DFT results

PBEsol run on Y2Fe3Al (P6_3/mmc, hexagonal), (10-10) slab, t_film = 8.9 Å finished: net magnetization = 0.81 μB per atom
r2SCAN run on KNa2Sb, (110) film, about 8 Å thick, with Li for the outermost Na finished: computed energy gap = 0.78 eV
r2SCAN run on Zr2Cu2P3 (P-1, triclinic), neutral P self-interstitial, 28 atoms per supercell finished: mean density of states in a window of roughly ±0.4 eV centred on E_F = 0.325 states/eV per atom
r2SCAN run on Y5AuTe4, film, in (001) orientation,, thickness ≈ 9 Å, indices referred to the ordered cell, Gd substituted for the outermost Y finished: electron work function = 2.92 eV
BEEF-vdW run on LiCrGe2O6 (C2/c), (001) surface, 10.2 Å film finished: net magnetization = 0.30 μB per atom
r2SCAN run on MgCdSTe (R3m), (11-20) surface, 8.6 Å film finished: computed energy gap = 2.17 eV
r2SCAN run on Y4In2O9 (Cm, monoclinic) finished: density ρ = 6.057 g/cm3, mean NN distance = 2.215 Å, unit-cell parameter a = 13.98 Å, cell length b = 3.413 Å, unit cell dimension c = 8.512 Å, conventional unit cell angle β = 100.2 °
HSE06 run on Co4InSe8 (F-43m, cubic), Ge substitutional on In, substitution level 1/4 finished: energy of substitution = 0.18 eV
r2SCAN+D3(BJ) run on In3Ga3SeTe5 (Cm, monoclinic), Al substitutional on Ga (site 2 of 3), substitution level 1/9 finished: unit-cell parameter a = 18.16 Å, cell length b = 4.140 Å, unit cell dimension c = 10.68 Å, average nearest-neighbor distance at the 4-coordinate dopant site = 2.591 Å, volume change per atom = 0.131 %
MACE-MPA-0 (machine-learned potential) run on SrPdNiZn (R3m) finished: wavenumber of the lowest-lying optical phonon at the Brillouin zone centre (negative if imaginary) = 61.94 cm⁻¹
r2SCAN+rVV10 run on Nb2WSe2Te4 (P3m1, trigonal), neutral antisite W on the Te sublattice (site 4 of 4), 36 atoms per supercell finished: avg. 1NN radial relaxation around the defect (+ outward, − inward) = -0.224 Å, largest displacement of a host atom = 0.224 Å
optB88-vdW run on Hf5Si4 (P4_12_12, tetragonal), Sb substitutional on Si (site 1 of 2), substitution level 1/16 finished: mean density of states in a window of roughly ±0.4 eV centred on E_F = 0.499 states/eV per atom